Calculated properties

1. LaLu2Y3Bi6 in C2/m, No. 12: HSE density of states within about 0.4 eV of the Fermi energy 0.105 states/eV per atom, enthalpy of mixing ΔH_mix from the R-3m end members LaYBi2 and LuYBi2 9.476 meV/atom
2. HfTi2PtS8 in C2/m, No. 12: r²SCAN aggregate shear-wave velocity VS 2.474 km s⁻¹, Debye temperature from elastic wave velocities 298.5 K
3. B2 RhAl in Pm-3m, +2% biaxial strain in the (111) plane: r²SCAN (remark: without LO-TO splitting) highest Γ-point phonon frequency 305 cm⁻¹
4. Sr2Pt2In in Immm: GGA-PBEsol resistivity ρ at 300 K 23.7 μΩ cm